* RuAl (B2) evaluated at 1 on the Al-richness scale: GGA-PBE mean surface energy 1.34 J/m², spread of the work function 104 meV, mean surface stress -1.83 N/m